Calculated properties

zircon-type hafnium silicate, silicon vacancy (V_Si), net spin 3 μB at charge +1 and 2 μB at charge 0
functional: r²SCAN
remark: the same atoms are lower as another defect; the spin is unsure; a real capture probably passes through an excited state; from an extrapolated curve; such barriers missed their lab check, and real ones can be far lower
classical barrier for hole capture at charge state 0 (configuration-coordinate diagram): 0.02 eV
Marcus barrier for hole capture in charge state 0: 0.03 eV

gas-phase dissociative ionization e⁻ + AuMe(CO) → AuMe⁺ + CO + 2 e⁻
functional: r2SCAN-D4//ωB97X-D3(BJ)
remark: not checked against measurements
thermodynamic threshold energy at 0 K: 11.16 eV

non-defect Zr-O bond near the interface of a-SiO₂ covered by a-ZrO₂, 2.1 Å into the amorphous ZrO2 from interface 1, total charge 0, reaction: Zr-O + H2O → Zr-OH + H-O
functional: r2SCAN+rVV10 + transition-state theory with a kT/h prefactor
remark: one path at one site in one model; the bonds that change differ from those named; an end point may not be fully relaxed; may include a change elsewhere in the stack; more than one step, with one saddle converged; not checked against measurements
log10 of the zero-point-energy-corrected forward reaction frequency in Hz (s⁻¹) at 125 °C: -9.5
log10 of the zero-point-energy-corrected forward reaction frequency in Hz (s⁻¹) at 400 °C: -0.1

CNC(CH₃)NC on O-precovered Rh(111) (9.9 O/nm²), 1.01 nm² cell
functional: rev-vdW-DF2
remark: this method missed its lab check on clean surfaces; the layer rearranges into a higher form than its reference, and a lower one may exist; the search may have missed a lower arrangement of the layer
E_form (ref. CH₄(g), NH₃(g), H₂(g)): 6.40 eV
adsorption energy relative to that on the clean surface (positive = destabilized): 1.77 eV

CH₂CHCCH(ads) → CHCHCCH(ads) + H(ads) on the Ru(10-15) surface
functional: rev-vdW-DF2
remark: not checked against measurements
ΔE_rxn (species adsorbed separately): -0.20 eV

Hf₀.₅Zr₀.₅O₂ (polar orthorhombic Pca2₁) doped with Sc on 6.25% of the cation sublattice and charge-balanced by vacancies on 1.56% of O sites, stress-free, one quasi-random Hf15Zr15Sc2O63 cell, uniform polarization reversal with oxygen crossing the cation planes, through Pbcm
functional: HSE06 on r2SCAN+rVV10 geometries
computed energy gap (at the transition state): 4.9 eV

single N-for-O substitution in an amorphous oxide with cation composition In:Ga:Zn = 4:1:1, at an O site originally bonded to In at 2.11 Å, In at 2.11 Å, In at 2.11 Å, Fermi level at the conduction band minimum, against ½N2 and ½O2
functional: r²SCAN
remark: a learned potential made the glass; not checked against measurements, and a related check on crystals missed; one site in one model; may include the glass's own relaxation
charged-state formation energy (q = +1): 5.94 eV
charged-state formation energy (q = -1): 4.23 eV

ruthenium substituted for cobalt at the Σ11 (113)[1-10] symmetrical tilt grain boundary in fluorite-structured CoSi₂, one solute atom per 0.94 nm²
functional: GGA-PBEsol
remark: not checked against measurements
lowest segregation energy, referenced to a substitutional site in bulk CoSi₂ (negative values favour segregation): -1.36 eV

S at the Ta-terminated Cu(111)/B1-TaN(111) coincidence interface, one solute atom per 0.72 nm², matched at 13:9 surface cells, rotated by 13.9°, TaN strained by -2.3% and -2.3%
functional: GGA-PBEsol
remark: not checked against measurements; an idealized interface, with no sites tried inside the TaN; the partner has distorted
solute binding energy at the most stable site relative to a substitutional site in bulk Cu, negative if bound: -1.11 eV

the gas-phase dissociative ionization e⁻ + CCl2BrI → CCl2Br + I⁺ + 2 e⁻
functional: PBE0-D3(BJ)//ωB97X-D3(BJ)
thermodynamic threshold energy at 0 K: 11.89 eV

carbon-depositing step CH₃CC* → CH₃C* + C* on silicon-terminated Mo₃Si(110)
functional: RPBE//rev-vdW-DF2
Ea from the adsorbed reactant: 1.58 eV

monoclinic (P21/c) Hf0.5Zr0.5O2 with Ca on 3.12% of the cation sites and compensating vacancies on 1.56% of the O sites, clamped to the polar phase's (001) plane at +3% biaxial strain, in its own lowest orientation, one quasi-random Zr16Hf15CaO63 cell
functional: r2SCAN+rVV10
remark: not checked against measurements
computed energy gap (counting any defect levels): 4.2 eV

gas-phase protolysis CoCp2 + HI → CoCpI + CpH
functional: transition-state theory with Eckart tunneling on PBE0-D3(BJ)//ωB97X-D3(BJ)
remark: the same calculation in ωB97M-V missed its lab check on rates; needs a change of spin, so may be far slower
log₁₀(k∞/cm³ molecule⁻¹ s⁻¹) at 100 °C for the quartet pathway: -18.7
log₁₀(k∞/cm³ molecule⁻¹ s⁻¹) at 200 °C for the quartet pathway: -17.4
log₁₀(k∞/cm³ molecule⁻¹ s⁻¹) at 300 °C for the quartet pathway: -16.5
log₁₀(k∞/cm³ molecule⁻¹ s⁻¹) at 400 °C for the quartet pathway: -15.8

gaseous ZrClBr2⁻, triplet, anion of: dibromochlorozirconium
functional: PBE0-D3(BJ)//ωB97X-D3(BJ)
remark: the singlet is spin-contaminated, so the true gap may differ much; a ground state's spin is unsure
singlet energy relative to the triplet (without ZPE): 0.10 eV

the reaction CH3CC* → CH2CC* + H* on Si-terminated MnP-type RhSi(011) (axes b < a < c)
functional: RPBE//rev-vdW-DF2
remark: not checked against measurements
ΔE_rxn (species adsorbed separately): 0.95 eV

gaseous SbH2Br⁺, doublet, rearranged, cation of: bromodihydridoantimony
functional: ωB97X-D3(BJ)
zero-point energy: 0.382 eV

bare Cu(111), tricarbonyl(trimethylenemethane)ruthenium adsorbed on a full inhibitor layer of CF3COOH (bound by CF3COOH → C2O2F3* + ½ H2; 6.1 per nm²), 1.48 nm² cell
functional: r2SCAN+rVV10
remark: not checked against measurements
energy of molecular adsorption, with negative values meaning bound: -0.34 eV

pair of neutral B and Ir atoms in vacuum, lowest electronic state found, relative to the separate atoms
functional: scalar-relativistic r2SCAN
remark: not checked against measurements; lacks spin-orbit coupling, which matters here
interaction energy at a separation of 0.7 Å: 192.7 eV
interaction energy at a separation of 0.8 Å: 112.2 eV
interaction energy at a separation of 0.9 Å: 64.45 eV
interaction energy at a separation of 1 Å: 35.53 eV
interaction energy at a separation of 1.1 Å: 18.34 eV
interaction energy at a separation of 1.2 Å: 8.018 eV

wurtzite GaN in P63mc, Ba on Ga's site, charge -1, no free-carrier scattering, 1e20 defects/cm³, averaged over directions
functional: HSE06 (partly with r2SCAN force constants) + T-matrix and Boltzmann transport
remark: the same calculation in r2SCAN missed its lab check on dopants that give free carriers; the defect's scattering is probably a little low; from a small supercell, whose images affect the defect strongly
drop in κ_lat at room temperature: 65 %
excess thermal resistivity at room temperature: 7.9 m K/kW

an isolated pair of neutral Br and Zr atoms, lowest electronic state found, spin-unrestricted
functional: scalar-relativistic MP2
remark: less sure, as one determinant describes the pair poorly; unlike r2SCAN's
Nα − Nβ at R = 2.2 Å: 3

aqueous Ge–H oxidation reaction between CH3C(O)OOH and the GeH(GeH₃)(OH)-H cluster model of Ge, 3 further explicit waters, etchant at 1 mol/L, one-step oxidation
functional: B3LYP-D4/C-PCM
remark: this method missed its lab check; B3LYP-D4 and ωB97M-V disagree, so the saddle may be misplaced; ωB97M-V's barriers for Ge and SiGe are far above those from measured etch rates
Gibbs free energy increase at 25 °C between the two points that define the ωB97M-V barrier: 80.2 kJ/mol

HfO₂ on In₃GaZn₂O₈ (both amorphous), In atom (bonded to 5 O at 2.08 to 2.20 Å; 2.2 Å from the defect's centre; 2.4 Å into the amorphous In3GaZn2O8 from the interface) at an O vacancy (charge 0; 1.6 Å into the amorphous In3GaZn2O8 from the interface) in a stack
functional: r2SCAN ΔSCF on HSE06 geometries
remark: atoms' shifts narrowly missed their lab check; one small model of the interface
EB(In 3d, with defect) − EB(In 3d, same atom without defect): -0.15 eV

dissociative electron ionisation of an isolated SiF₃I molecule giving neutral SiF₃, I⁺ and 2 outgoing electrons
functional: CCSD(T)//ωB97X-D3(BJ)
remark: not checked against measurements
thermodynamic threshold energy at 0 K: 13.61 eV

pristine Mo(110), reaction CF3C2H4SH → C3H4F3S* + H* (by S-H scission), 1.12 nm² cell
functional: RPBE//r2SCAN+rVV10
remark: not checked against measurements
ΔEr for forming the adsorbed products from the non-interacting reactants: -2.35 eV